Simulation summary

Ag5 Cl4 F1 (I4/mmm, no. 139) ((100)-plane biaxial strain: +3%) was studied in DFT (PBEsol), where its lattice parameter c equals 5.356 Å, its mass per unit volume equals 5.599 g/cc, its average distance from each atom to its closest neighbor equals 2.493 Å, its minimum first-shell distance around F equals 2.376 Å, its maximum first-shell bond length around fluorine equals 2.678 Å and its strain along the (100) plane normal equals -4.242 %.